{"compound": "Ba2SrPd", "space_group": "Immm", "system": "Cd substituting for Pd, 11.1% Cd", "method": "DFT-r2SCAN", "electronic density of states near the Fermi level (within about 0.4 eV) [states/eV per atom]": 0.845}